DFT results

| Crystal | Symmetry | Case | Theory | Remark | Result |
|---|---|---|---|---|---|
| In₂GaAsSb₂ | I4̄m2 | - | GGA-PBEsol | without LO-TO splitting | maximum zone-center phonon frequency (no LO-TO splitting) 209 cm⁻¹ |
| RuNi₂Al₃(101) surface | P4/mmm | 11.2 Å thick layer | BLYP | doubtful: it includes the strain energy of another functional's geometry | surface energy σ 1.89 J m-2 |
| SnGe₄C₂Si | I4̄ | - | r²SCAN | - | hole conductivity effective mass (directional harmonic mean) 0.513 m₀; median optical transition energy 3.809 eV; ΔE_mix vs. I4̄ SnGe₆Si and I4̄ SnC₆Si 199.1 meV atom⁻¹ |
| La₂Pd₃Ga₄Sn | P4̄m2 | - | r²SCAN+D3(BJ)-ATM+SOC | - | average DOS within approximately ±0.4 eV of the Fermi level 0.511 states/eV per atom |